First-principles data

| compound | space group | case | theory | electron effective mass [m_e] |
|---|---|---|---|---|
| trigonal ScAcTeO6 | P312 | - | GGA-PBEsol | 0.52 |
| monoclinic Ga3Cd3Sb3Se2S | Cm | - | r²SCAN | 0.06 |
| tetragonal Al2CuPS2 | I-4m2 | - | r²SCAN | 0.41 |
| orthorhombic yttrium scandium aluminum nitride (Y2ScAlN4) | Pmmm | - | GGA-PBEsol | 0.19 |
| rhombohedral Ca4As2BrI | R-3m | - | GGA-PBEsol | 0.42 |
| trigonal Sn3ZrSSe7 | P3m1 | - | r2SCAN+D3(BJ) | 0.50 |
| monoclinic cadmium mercury sulfide (CdHg2S3) | Cc | - | HSE06 | 0.09 |
| hexagonal cesium lithium sulfide (CsLiS) | P-6m2 | - | TASK | 0.43 |
| orthorhombic Hg2Mg2TeSe3 | Fmm2 | - | MS0 | 0.10 |
| monoclinic BaSiP2O8 | C2/m | - | optB86b-vdW | 0.52 |
| orthorhombic tin zinc oxide (Sn3ZnO4) | Amm2 | - | rVV10 | 0.40 |
| CaSn2S3 | P-3m1 | - | r²SCAN | 0.24 |
| trigonal scandium gallium aluminum nitride (ScGa3Al4N8) | P3m1 | - | GGA-PBEsol | 1.02 |
| cubic silver tantalum telluride (Ag3TaTe4) | P-43m | - | mTASK | 1.20 |
| tetragonal silver gold aluminum selenide (AgAuAl2Se4) | I-4 | - | SCAN+rVV10 | 0.12 |
| rhombohedral CaAs2S4 | R-3m | - | PBEsol+D3 | 0.23 |
| triclinic Ga4TeS3H4 | P1 | - | GLLB-SC | 0.36 |
| K2TiH6 | P-62m | - | HLE16 | 2.74 |
| tetragonal YLaO2H2 | P-4m2 | 1/1 superlattice | HSE06 | 0.59 |
| triclinic InBi2AsTa4O16 | P1 | - | N12 | 2.68 |
| tetragonal Ba2SeH2 | I4/mmm | - | r²SCAN | 0.50 |
| CuIn3P2S2 | P-4m2 | - | HSE06 | 0.11 |
| Na2CdSnO4 | I-4 | - | LDA | 0.31 |
| rhombohedral Al2CO (aluminium monoxycarbide) | R-3m | - | mBJ | 0.34 |